At the r²SCAN level, HfV2Pd9 in P4/mmm shows an average Bader volume per Hf atom of 12.2 Å^3, an average Bader volume per V atom of 10.4 Å^3 and an average Bader volume per Pd atom of 16.4 Å^3.
At the r²SCAN level, platinum bismuth telluride (Pt₃Bi₂Te₂) in C2/m shows an average Bader volume per Pt atom of 22.1 Å^3, an average Bader volume per Bi atom of 24.8 Å^3 and an average Bader volume per Te atom of 27.0 Å^3.
At the r²SCAN level, Ba2Si2O5(OH)2·H2O in Fdd2 shows an average Bader volume per Ba atom of 25.2 Å^3, an average Bader volume per H atom of 1.5 Å^3, an average Bader volume per Si atom of 2.9 Å^3 and an average Bader volume per O atom of 18.1 Å^3.
At the r²SCAN level, Fe2CrSe4 in Cm shows an average Bader volume per Fe atom of 11.2 Å^3, an average Bader volume per Cr atom of 10.5 Å^3 and an average Bader volume per Se atom of 25.7 Å^3.
At the r²SCAN level, Lu2MnO2Se2 in P-4m2 shows an average Bader volume per Lu atom of 13.0 Å^3, an average Bader volume per Mn atom of 14.5 Å^3, an average Bader volume per O atom of 11.9 Å^3 and an average Bader volume per Se atom of 31.6 Å^3.
According to r²SCAN+U, silver mercury nickel fluoride (AgHgNiF₆) in C2/c has an average Bader volume per Ag atom of 16.3 Å^3, an average Bader volume per Hg atom of 19.1 Å^3, an average Bader volume per Ni atom of 8.6 Å^3 and an average Bader volume per F atom of 13.5 Å^3.
According to r²SCAN+rVV10, Na2TlGdI6 in C2 has an average Bader volume per Na atom of 10.1 Å^3, an average Bader volume per Tl atom of 33.1 Å^3, an average Bader volume per Gd atom of 18.3 Å^3 and an average Bader volume per I atom of 54.2 Å^3.
At the r²SCAN level, TaWIr₂ intermetallic in Pmma shows an average Bader volume per Ta atom of 12.4 Å^3, an average Bader volume per W atom of 13.5 Å^3 and an average Bader volume per Ir atom of 17.8 Å^3.
According to r²SCAN+rVV10, bismuth gallium sulfide (Bi₃GaS₆) in Cmc2₁ has an average Bader volume per Bi atom of 21.9 Å^3, an average Bader volume per Ga atom of 13.0 Å^3 and an average Bader volume per S atom of 27.6 Å^3.
At the r²SCAN level, Gd2Mo3O12 in C2/c shows an average Bader volume per Gd atom of 14.1 Å^3, an average Bader volume per Mo atom of 9.7 Å^3 and an average Bader volume per O atom of 14.5 Å^3.
At the r²SCAN+U+rVV10 level, thallium tin vanadium bromide (TlSnVBr₆) in P312 shows an average Bader volume per Tl atom of 32.5 Å^3, an average Bader volume per Sn atom of 19.7 Å^3, an average Bader volume per V atom of 11.6 Å^3 and an average Bader volume per Br atom of 38.0 Å^3.
According to r²SCAN, KNaCaMg₅Si₈O₂₂F₂ in C2 has an average Bader volume per F atom of 15.0 Å^3.
According to r²SCAN+U, SrCa₇Mn₆Fe₂O₂₄ in Amm2 has an average Bader volume per Sr atom of 14.3 Å^3, an average Bader volume per Ca atom of 11.1 Å^3, an average Bader volume per Mn atom of 6.5 Å^3, an average Bader volume per Fe atom of 6.5 Å^3 and an average Bader volume per O atom of 11.6 Å^3.
At the r²SCAN level, calcium gold antimonide (Ca₂Au₃Sb) in Pmm2 shows an average Bader volume per Ca atom of 13.7 Å^3, an average Bader volume per Au atom of 27.4 Å^3 and an average Bader volume per Sb atom of 30.0 Å^3.
At the r²SCAN+rVV10 level, Cs₂Rb₂OCl₂ in I4/mmm shows an average Bader volume per Cs atom of 41.2 Å^3, an average Bader volume per Rb atom of 26.4 Å^3, an average Bader volume per O atom of 18.0 Å^3 and an average Bader volume per Cl atom of 40.8 Å^3.
At the r²SCAN+rVV10 level, C30H28N2O4 in P-1 shows an average Bader volume per C atom of 9.4 Å^3, an average Bader volume per H atom of 6.5 Å^3, an average Bader volume per O atom of 18.3 Å^3 and an average Bader volume per N atom of 10.5 Å^3.
According to r²SCAN, Li₁₀B₁₄O₂₅Cl₂ in F23 has an average Bader volume per Li atom of 3.2 Å^3, an average Bader volume per B atom of 1.3 Å^3, an average Bader volume per O atom of 13.2 Å^3 and an average Bader volume per Cl atom of 30.9 Å^3.
At the r²SCAN+rVV10 level, C₆H₁₈F₄O₂P₂Si in P2₁/c shows an average Bader volume per H atom of 6.1 Å^3, an average Bader volume per Si atom of 2.4 Å^3, an average Bader volume per C atom of 12.8 Å^3, an average Bader volume per P atom of 4.8 Å^3, an average Bader volume per O atom of 15.1 Å^3 and an average Bader volume per F atom of 14.8 Å^3.
At the r²SCAN level, Sr₂Pt₂Cd intermetallic in Immm shows an average Bader volume per Sr atom of 19.4 Å^3, an average Bader volume per Pt atom of 30.4 Å^3 and an average Bader volume per Cd atom of 24.9 Å^3.
According to r²SCAN+rVV10, NbAtCl₃ in Immm has an average Bader volume per Nb atom of 13.3 Å^3, an average Bader volume per At atom of 42.5 Å^3 and an average Bader volume per Cl atom of 29.8 Å^3.
According to r²SCAN, La2Zn5Al in Cmcm has an average Bader volume per La atom of 23.5 Å^3, an average Bader volume per Zn atom of 19.9 Å^3 and an average Bader volume per Al atom of 21.4 Å^3.
According to r²SCAN+U, Cs2Mn(SeO4)2·6H2O in P21/c has an average Bader volume per Cs atom of 37.2 Å^3, an average Bader volume per Mn atom of 10.3 Å^3, an average Bader volume per H atom of 1.8 Å^3, an average Bader volume per Se atom of 8.7 Å^3 and an average Bader volume per O atom of 18.7 Å^3.
According to r²SCAN, calcium rhodium zinc germanide (Ca₂Rh₄ZnGe₃) in P4̄m2 has an average Bader volume per Ca atom of 13.3 Å^3, an average Bader volume per Rh atom of 21.2 Å^3, an average Bader volume per Zn atom of 14.0 Å^3 and an average Bader volume per Ge atom of 17.2 Å^3.
At the r²SCAN level, SrZn₂In₂ intermetallic in I4/mmm shows an average Bader volume per Sr atom of 20.4 Å^3, an average Bader volume per Zn atom of 21.9 Å^3 and an average Bader volume per In atom of 26.8 Å^3.